First-principles data

With r2SCAN, we obtain for monoclinic Ni8GeAs2 (C2/m, #12) an interband ε2 (3 eV) of 10 and an interband ε2 (5 eV) of 7.4.

With r2SCAN, we obtain for cubic Ba4GaNb3O12 (Im-3m, #229) an interband ε2 (0.5 eV) of 0.27, an interband ε2 (0.75 eV) of 3.4, an interband ε2 (1 eV) of 11, an interband ε2 (1.25 eV) of 3.3, an interband ε2 (1.5 eV) of 1.2 and an interband ε2 (2 eV) of 0.09.

With r2SCAN, we obtain for orthorhombic Mg3Zn3Al8 (Immm, #71) an interband ε2 (3 eV) of 11 and an interband ε2 (5 eV) of 1.8.

With r2SCAN, we obtain for hexagonal Zr3RhPt2Al3 (P-62m, #189) an interband ε2 (3 eV) of 13 and an interband ε2 (5 eV) of 10.

Calculations on Ca4PdAg (C2/c) with r2SCAN yield an interband ε2 (0.5 eV) of 90, an interband ε2 (0.75 eV) of 52, an interband ε2 (1 eV) of 28, an interband ε2 (1.25 eV) of 19, an interband ε2 (1.5 eV) of 13 and an interband ε2 (2 eV) of 5.8.

With r2SCAN, we obtain for Mg14ZnAl (Amm2) an interband ε2 (3 eV) of 2.7 and an interband ε2 (5 eV) of 0.51.

Calculations on orthorhombic Ta2WMo2Si3 (Ibam, #72) with r2SCAN yield an interband ε2 (0.5 eV) of 69, an interband ε2 (0.75 eV) of 66, an interband ε2 (1 eV) of 61, an interband ε2 (1.25 eV) of 42, an interband ε2 (1.5 eV) of 34 and an interband ε2 (2 eV) of 23.

Calculations on Mg14SiBi (Amm2) with r2SCAN yield an interband ε2 (0.5 eV) of 181, an interband ε2 (0.75 eV) of 110, an interband ε2 (1 eV) of 73, an interband ε2 (1.25 eV) of 48, an interband ε2 (1.5 eV) of 30 and an interband ε2 (2 eV) of 15.

With r2SCAN, we obtain for orthorhombic Mg6In5Bi (Cmmm, #65) an interband ε2 (3 eV) of 8.7 and an interband ε2 (5 eV) of 1.6.

Calculations on cubic Na2Mg2F7 (Fd-3m, #227) with r2SCAN yield an interband ε2 (0.5 eV) of 7.3, an interband ε2 (0.75 eV) of 1.6, an interband ε2 (1 eV) of 0.62, an interband ε2 (1.25 eV) of 0.56, an interband ε2 (1.5 eV) of 0.27 and an interband ε2 (2 eV) of 0.15.

With r2SCAN, we obtain for tetragonal CaHfPt (P4/nmm, #129) an interband ε2 (3 eV) of 4.6 and an interband ε2 (5 eV) of 7.7.

Calculations on La3RhAu2 (C2/m) with r2SCAN yield an interband ε2 (3 eV) of 12 and an interband ε2 (5 eV) of 7.1.